First-principles data

| compound | functional | remark | result |
|---|---|---|---|
| Co<sub>2</sub>Si (101) (Pnma)/Nb<sub>5</sub>Se<sub>4</sub> (110) (I4/m) | r2SCAN+rVV10 | - | work per unit area to separate the interface into two free surfaces 2.47 J m-2; shortest distance across the interface 2.25 Å; contact potential difference Φ(Co<sub>2</sub>Si) − Φ(Nb<sub>5</sub>Se<sub>4</sub>) 1.15 eV |
| Fm-3m PbTe(100) on P4/nmm BaHBr(001) | r2SCAN+rVV10 | - | work per unit area to separate the interface into two free surfaces 0.479 J m-2; shortest distance across the interface 3.13 Å; interfacial dipole 0.0813 eV |
| two-layer As<sub>2</sub>S<sub>3</sub> (bulk space group 2) | r2SCAN+rVV10 | - | energy per unit area required to separate the layers 0.257 J m-2; k<sub>s</sub> 8.76 GPa/nm; vertical gap between the layers' outermost atomic centres 2.41 Å |
| I4/mcm Mo5Si3(101) on P4/ncc Sr3SiO5(110) | r2SCAN+rVV10 | this method failed a lab check: work of separation | work per unit area to separate the interface into two free surfaces 1.57 J m-2 |